We ran PBEsol on Th2P2Se [P-3m1] and found that its crystallographic density D$_{x}$ is 8.027 g/cm³, its mean nearest-neighbour (NN) spacing is 2.860 Å, its length of lattice vector a is 4.843 Å, its c-axis length is 6.161 Å and its average nearest-neighbor distance at the 4-coordinate P site is 2.821 Å. When Nb2PdSi2 [Immm] is calculated with PET-OMAD-S (machine-learned potential), the modulus of rigidity (Hill average) is 87.96 GPa, the isotropic Young's modulus in the Voigt–Reuss–Hill (VRH) scheme is 227.2 GPa, the ν$_{H}$ is 0.291, the polycrystalline longitudinal sound velocity is 6.232 km s⁻¹, the transverse wave speed c$_{T}$ in a polycrystalline solid is 3.382 km s⁻¹ and the Debye characteristic temperature from elastic data is 455.1 K.